Calculated properties

TiO2(100) (P42/mnm)/CaTe(100) junction by r2SCAN+rVV10 -> work of separation 0.802 J/m^2, minimum distance across the interface d_min 2.29 Å, interface dipole (ID) 0.701 eV
Mo(100)/LaCuO2(01-12) junction by r2SCAN+rVV10 (remark: this method failed a lab check: work of separation) -> work of separation 2.21 J/m^2
BaF2(110)/ScAlN2(110) [wurtzite (10-10)] junction by r2SCAN+rVV10 -> work of separation 1.15 J/m^2, minimum distance across the interface d_min 1.80 Å, interface dipole (ID) -1.18 eV
tetragonal PbTiO3(100)/GaSb(110) junction by r2SCAN+rVV10 -> work of separation 0.634 J/m^2, minimum distance across the interface d_min 1.95 Å, interface dipole (ID) -0.551 eV
Ge3N4(10-10)/BaH2(100) junction by r2SCAN+rVV10 -> work of separation 1.75 J/m^2, minimum distance across the interface d_min 1.52 Å, interface dipole (ID) 0.829 eV
Bi12GeO20(110)/Dy2O3(110) junction by r2SCAN+rVV10 -> work of separation 1.27 J/m^2, minimum distance across the interface d_min 2.18 Å, interface dipole (ID) 0.938 eV
Ba2ZrS4(001)/InP(110) junction by r2SCAN+rVV10 -> work of separation 0.478 J/m^2, minimum distance across the interface d_min 2.61 Å, interface dipole (ID) -1.51 eV
Cu(111)/LaH2(111) junction by r2SCAN+rVV10 -> work of separation 2.07 J/m^2, minimum distance across the interface d_min 1.74 Å, ΔΦ (Cu relative to LaH2) 2.17 eV
BaSe3(100)/rhombohedral Al2O3(0001) junction by r2SCAN+rVV10 -> work of separation 0.874 J/m^2, minimum distance across the interface d_min 2.44 Å, interface dipole (ID) 1.36 eV
Pm-3m NbIr3(110) on P63/mcm Hf5Ge3(10-10) by r2SCAN+rVV10 -> work of separation 5.72 J/m^2, minimum distance across the interface d_min 2.42 Å, ΔΦ (NbIr3 relative to Hf5Ge3) 0.861 eV
InSb(111)B/La4Ti3O12(0001) junction, coincidence cell 2 by r2SCAN+rVV10 -> work of separation 0.809 J/m^2, minimum distance across the interface d_min 2.11 Å, interface dipole (ID) 2.10 eV
Au2O3(010)/YAlO3(001) junction by r2SCAN+rVV10 -> work of separation 2.44 J/m^2, minimum distance across the interface d_min 2.00 Å, interface dipole (ID) 0.155 eV
ThCu2P2(0001)/LaAsTe(100) junction by r2SCAN+rVV10 -> work of separation 0.817 J/m^2, minimum distance across the interface d_min 2.72 Å, interface dipole (ID) 1.76 eV
Al4CO4(110)/CuGaS2(103) junction by r2SCAN+rVV10 -> work of separation 1.06 J/m^2, minimum distance across the interface d_min 1.89 Å, interface dipole (ID) -0.842 eV
NbSe2(0001)/AlGaN2(010) [wurtzite (10-10)] junction by r2SCAN+rVV10 (remark: this method failed a lab check: work of separation) -> work of separation 0.659 J/m^2
Bi2Te2Se(0001)/HfS2(0001) junction by r2SCAN+rVV10 -> work of separation 0.245 J/m^2, minimum distance across the interface d_min 3.58 Å, interface dipole (ID) -0.193 eV
I41/amd Sn(110) on Pnma PdSi(011) by r2SCAN+rVV10 -> work of separation 1.56 J/m^2, minimum distance across the interface d_min 2.59 Å, ΔΦ (Sn relative to PdSi) -0.329 eV
V3B2(100)/SrH2(100) junction by r2SCAN+rVV10 (remark: this method failed a lab check: work of separation) -> work of separation 2.10 J/m^2
perovskite CaSnO3(001)/CuInSe2(110) junction by r2SCAN+rVV10 -> work of separation 1.19 J/m^2, minimum distance across the interface d_min 2.11 Å, interface dipole (ID) -0.779 eV
MgS(100)/YCrO3(100) junction, coincidence cell 2 by r2SCAN+rVV10 -> work of separation 0.949 J/m^2, minimum distance across the interface d_min 2.07 Å, interface dipole (ID) 0.194 eV
Mo2N(001)/BaCl2(100) junction by r2SCAN+rVV10 (remark: this method failed a lab check: work of separation) -> work of separation 0.635 J/m^2
GdTaO4(001)/SiGe(110) junction by r2SCAN+rVV10 -> work of separation 0.988 J/m^2, minimum distance across the interface d_min 1.67 Å, interface dipole (ID) -0.810 eV
P4/mbm Nb3Si2(100) on P2/c MgWO4(010) by r2SCAN+rVV10 (remark: this method failed a lab check: work of separation) -> work of separation 1.61 J/m^2
P4/mbm Mo3B2(100) on R-3m Bi(01-12) by r2SCAN+rVV10 -> work of separation 2.52 J/m^2, minimum distance across the interface d_min 2.54 Å, ΔΦ (Mo3B2 relative to Bi) -0.303 eV
Pd20Te7(01-12)/MgB7(010) junction by r2SCAN+rVV10 (remark: this method failed a lab check: work of separation) -> work of separation 2.77 J/m^2
Fd-3m SrPd2(100) on C2/c Cu6Sn5(001) by r2SCAN+rVV10 -> work of separation 2.36 J/m^2, minimum distance across the interface d_min 2.43 Å, ΔΦ (SrPd2 relative to Cu6Sn5) -0.630 eV
Pd(111) on LiGaO2(010) (β-NaFeO2 structure) by r2SCAN+rVV10 (remark: this method failed a lab check: a work of adhesion's change between two substrates) -> work of separation 1.35 J/m^2, W_adh (upper limit 2 × metal surface energy) 1.35 J/m^2, angle of contact 107 deg
MgCu2(100)/Ti5Si4(001) junction by r2SCAN+rVV10 -> work of separation 3.48 J/m^2, minimum distance across the interface d_min 2.29 Å, ΔΦ (MgCu2 relative to Ti5Si4) 0.744 eV
Al(100)/V8N(110) junction, coincidence cell 3 by r2SCAN+rVV10 -> work of separation 4.27 J/m^2, minimum distance across the interface d_min 2.58 Å, ΔΦ (Al relative to V8N) 0.470 eV
Pm-3m ZrRu(111) on P4/mmm FePt(101) by r2SCAN+rVV10 -> work of separation 4.02 J/m^2, minimum distance across the interface d_min 2.50 Å, ΔΦ (ZrRu relative to FePt) -0.666 eV
YPt3(111)/In(101) junction by r2SCAN+rVV10 -> work of separation 2.60 J/m^2, minimum distance across the interface d_min 2.72 Å, ΔΦ (YPt3 relative to In) 0.416 eV
LaCuOS(001)/Sb2S3(101) junction, coincidence cell 2 by r2SCAN+rVV10 -> work of separation 0.746 J/m^2, minimum distance across the interface d_min 2.18 Å, interface dipole (ID) -0.0299 eV